formula & space group & system & theory & E_vac − EF [eV] & experiment \\
\hline
rutile VO2 & P42/mnm & (100) surface, 6.9 Å film & GGA-PBE & 5.7 & VO2 (P21/c): work function = 4.81 eV \\
trigonal Cu2ZrP2 (copper zirconium phosphide) & P-3m1, no. 164 & (0001) facet, film thickness 18.2 Å & GGA-PBEsol & 4.6 & - \\
rutile WO2 & P42/mnm & (001) surface, 5.4 Å film & GGA-PBE & 3.9 & WO2 (P21/c): work function = 4.95 eV \\
Co4SiGe3 & Cm & (010) surface, 7.3 Å film & r²SCAN & 4.8 & - \\
trigonal HfZrNbN3 (hafnium zirconium niobium nitride) & P3m1, no. 156 & (11-20) facet, film thickness 4.8 Å & GGA-PBE & 3.5 & - \\
monoclinic TiZnTe4 (titanium zinc telluride) & P2/m, no. 10 & (100) facet, film thickness 11.8 Å & LDA & 5.3 & - \\
orthorhombic CoPtSi2 (cobalt platinum silicide) & Pmn21, no. 31 & (100) facet, film thickness 8.6 Å & r²SCAN & 4.8 & - \\
TiTaAl4 & Amm2 & (010) surface, 3.9 Å film & GGA-PBE & 4.2 & - \\